Formula	Space group	System	Functional	Slab thickness between the outermost non-H nuclei [Å]	Shortest distance between non-H atoms [Å]
zinc-blende SiGe	F-43m	(110) surface, 17.8 Å film, hydrogen-capped	PBE	15.80	2.410